Computed values

hydroxylated monoclinic ZrO2(-111), with 4.5 bridging OH per nm², reaction hexyne → C6H10* (in which its C bonds to the surface's O; hexyne = 3-hexyne), 1.33 nm² cell, gas at 10 Pa
functional: transition-state theory on optB88-vdW//r2SCAN+rVV10
remark: r2SCAN+rVV10 missed its lab check on sticking probabilities; with estimated vibrations
log10 of the rate constant of the reaction from the adsorbed state in s⁻¹ (250 °C): -0.9

amorphous InGaZnO4, O atom (neighbours Ga at 1.85 Å (which has 4 O), In at 2.05 Å (5 O), Zn at 2.09 Å (5 O); 2.68 Å from the defect) at an O vacancy (charge +2; the missing O was bonded to 1 In, 1 Ga and 1 Zn; nearest metals Ga at 2.3 Å, In at 2.5 Å, Zn at 2.7 Å, Ga at 2.7 Å and Ga at 3.2 Å), 1 eV broadening, energy scale calibrated to ZnO's measured peak
functional: LAK with a full core hole on r2SCAN geometries
remark: such values missed their lab check; a learned potential made the glass
onset of the O K-edge absorption (where the cross-section reaches 0.25 Mb): 531.26 eV
centroid of the O K-edge absorption (over 528 to 548 eV): 538.54 eV
peak energy of the O K-edge absorption (1st of 4 peaks): 533.3 eV
peak energy of the O K-edge absorption (2nd of 4 peaks): 534.9 eV
peak energy of the O K-edge absorption (3rd of 4 peaks): 539.1 eV
peak energy of the O K-edge absorption (4th of 4 peaks): 544.4 eV

AlMe2Cl adsorbed on Si(111), with one Cl on each top Si atom, coverage 0.87 per nm², intact
functional: RPBE-D3//r2SCAN+rVV10
remark: not checked against measurements
adsorption energy (against half a free [AlMe2Cl]2 molecule): 0.24 eV

substitutional As at the Mo site 4.1 Å below the Si-terminated Mo3Si(110) surface
functional: rev-vdW-DF2
height of As above the clean surface's top atoms: -4.08 Å
displacement of As from the lattice site: 0.39 Å
distance from As to the nearest Mo: 2.41 Å
distance from As to the nearest Si: 2.56 Å
Bader charge of As: -0.46 e
largest displacement of a host atom: 0.20 Å

wurtzite AlN with Sr on 4.17% of the cation sites and Si on 4.17% of the cation sites, stress-free, one quasi-random Al44Sr2Si2N48 cell
functional: DFT-LDA
remark: the same calculation in r2SCAN+rVV10 missed its lab check
electromechanical coupling kt²: 7.4 %

elementary step *Zn(C2H5) + *IrCl3 → *Zn(C2H5)Cl + *IrCl2 on the Ir(111) surface
functional: optB88-vdW//rev-vdW-DF2
remark: this method puts whole depositions too far uphill; a bond is so stretched that an adsorbate may be little more than its pieces
reaction energy (each species adsorbed separately): -0.12 eV

unsaturated bond on a Ga atom bonded to three N atoms, close to the interface of SiO2 on the polar faces of Al0.25Ga0.75N, 0.6 Å into the Al0.25Ga0.75N from interface 1, the metal face, (0001), of Al0.25Ga0.75N against SiO2, total charge 0, reaction: Ga• + HF → Ga-F + H
functional: r2SCAN meta-GGA
remark: one path at one site in one model; the released atom ends up bonded, not free; an end point may not be fully relaxed; a doubtful saddle; no saddle lies above both ends; more than one step, with one saddle converged; the path dips below its end; not checked against measurements
reverse barrier: 1.08 eV

vacancy-compensated Nd-doped Pca2₁ HfO2, Nd on 6.25% of cation sites and vacancies on 1.56% of O sites, zero stress, one Hf30Nd2O63 special quasirandom structure (SQS)
functional: r2SCAN meta-GGA
remark: not checked against measurements
Hill bulk modulus: 205 GPa
Hill shear modulus: 105 GPa

interstitial C near the interface of SiO2 on 4H-SiC(11-20), 0.9 Å into the 4H-SiC from interface 1, bonded to 1 C + 2 Si at charge +2, bonded to 1 C + 3 Si at charge -2, Fermi level at the VBM of 4H-SiC, against graphite
functional: HSE06 hybrid DFT
remark: one site in one model; a lower state of another sort isn't counted; the defect moves or rebonds away from this site; not checked against measurements
formation energy (charge 0): 2.94 eV

the gas-phase dissociation SF2Br → SFBr + F
functional: B2GP-PLYP-D3(BJ)//ωB97X-D3(BJ)
remark: not checked against measurements
bond dissociation energy at 0 K: 2.05 eV

gas-phase reaction Zn(iBu)Cl → ZnHCl + Me2C=CH2
functional: ωB97M-V//PBE0-D3(BJ)
remark: not checked against measurements
activation enthalpy at 298 K (one step): 195.7 kJ/mol
Gibbs energy of activation at 298 K and 1 bar (one step): 198 kJ/mol
Gibbs energy of activation at 500 K and 1 bar (one step): 199 kJ/mol
Gibbs energy of activation at 700 K and 1 bar (one step): 199 kJ/mol

NH* + O* → OH* + N* on the Si-terminated PtSi(011) surface (b < a < c)
functional: r2SCAN+rVV10//rev-vdW-DF2
remark: the same calculation in rev-vdW-DF2 missed its lab check; the surface itself rearranges; the barrier may be too low, as DFT didn't follow the whole path
activation barrier from the separately adsorbed reactants: 1.26 eV

polar Pca2₁ phase of ZrO2 with 6.25 cat.% Gd and F on 3.12% of anion sites, 0 GPa, Zr30Gd2O62F2 quasirandom supercell, single configuration, single domain, 1-axis on the long axis, 3-axis on the polarization vector as defined from cubic fluorite
functional: DFT-LDA
remark: not checked against measurements
elastic constant C44: 82 GPa
elastic constant C55: 86 GPa
elastic constant C66: 121 GPa

the reaction CH3CH2OH* → CH3CH2O* + H* on Mo(110) precovered with 5.3 Br per nm², 1.12 nm² cell
functional: optB88-vdW//rev-vdW-DF2
remark: the same calculation in rev-vdW-DF2 missed its lab check on clean surfaces' barriers; the layer rearranges into a higher form than its reference, and a lower one may exist
activation barrier from the adsorbed reactant: 0.53 eV
reverse activation barrier from the separately adsorbed products: 1.70 eV
energy of the transition state less that on the clean surface, both relative to the gas: 0.40 eV

gas-phase dissociative electron attachment e⁻ + TaF4(SMe) → TaF3(SMe)⁻ + F
functional: B2GP-PLYP-D3(BJ)//ωB97X-D3(BJ)
remark: not checked against measurements
thermochemical threshold energy at 0 K: 4.45 eV

0.25 ML O(hcp)/Ru(0001)-(2×2), Cl atom (bonded to Ta, and to Ru of the surface; one of 2 alike) of intact adsorbed TaCl5, surface concentration Γ = 0.99 nm⁻²
functional: r2SCAN ΔSCF on r2SCAN+rVV10 geometries
remark: not checked against measurements
core-level Cl 2p3/2 binding-energy shift (relative to Cl bonded to Ta in gaseous TaCl5, 2.32 Å from its heavy neighbour, after adding the adsorbate-free surface's work function): -1.54 eV
initial-state part of the Cl 2p3/2 shift (relative to Cl bonded to Ta in gaseous TaCl5, 2.32 Å from its heavy neighbour, after adding the adsorbate-free surface's work function): 0.73 eV
final-state (screening) part of the Cl 2p3/2 shift (relative to Cl bonded to Ta in gaseous TaCl5, 2.32 Å from its heavy neighbour, after adding the adsorbate-free surface's work function): -2.27 eV